- V_O + N near the interface of a-SiO2 on a-InGaZnO4, 3.1 Å from interface 2 on the amorphous InGaZnO4 side: r2SCAN meta-GGA (remark: one site in one model; a metastable level in HSE06; the glass itself may hold the carrier; the defect moves or rebonds away from this site; includes a wider rearrangement of the stack; an unsure charge correction; its depth differs with its charge; the same calculation in HSE06 missed its lab check) thermodynamic transition level ε(+4/+3) relative to the valence band maximum of amorphous InGaZnO4 1.49 eV